Q: What does HSE06 ΔSCF on r2SCAN geometries give for a Ga atom (neighbours O at 1.83, 1.85 and 1.93 Å; H at 1.55 Å; nearest metal Ga at 2.73 Å; 1.55 Å from the defect) at an O vacancy holding one H (charge +1; as H on metal; the missing O was bonded to 3 In and 1 Ga; nearest metals Ga at 1.9 Å, In at 2.5 Å, In at 2.5 Å, In at 2.6 Å and Ga at 3.3 Å) in reduced-density amorphous InGaZnO$_{4}$ (ρ = 5.53 g cm⁻³) (remark: not checked against measurements; a learned potential made the glass; without the cell's charged background, about 0.2 eV higher per unit of positive charge)?
A: The core-electron binding energy shift ΔCEBE of Ga 2p from the Ga mean in the defect-free film is 0.32 eV.

Task: estimate the r2SCAN ΔSCF result for a Ga atom (with a share of the trapped electrons; neighbours O at 1.86, 1.94, 1.94 and 2.12 Å; nearest metal Ga at 2.54 Å; 1.7 Å from the defect) at an O vacancy (charge 0; the missing O was bonded to 3 Ga; nearest metals Ga at 1.5 Å, Ga at 1.7 Å, Ga at 2.0 Å, Ga at 2.8 Å and Ga at 3.1 Å) in Ga$_{2}$O$_{3}$ with an amorphous structure (remark: not checked against measurements; a learned potential made the glass).
Answer: core-electron binding energy shift ΔCEBE of Ga 2p from the Ga mean in the defect-free film -0.13 eV

Q: What does HSE06 ΔSCF on r2SCAN geometries give for a Ga atom (with a share of the trapped electrons; neighbours O at 1.88, 1.89 and 1.95 Å; nearest metal Ga at 2.57 Å; 1.76 Å from the defect) at an O vacancy (charge 0; the missing O was bonded to 2 Ga and 1 Zn; nearest metals Ga at 1.5 Å, Ga at 1.8 Å, Zn at 2.7 Å, Ga at 3.4 Å and Zn at 3.5 Å) in amorphous 1:3:2 indium-gallium-zinc oxide (remark: not checked against measurements; a learned potential made the glass)?
A: The core-electron binding energy shift ΔCEBE of Ga 2p from the Ga mean in the defect-free film is -0.41 eV.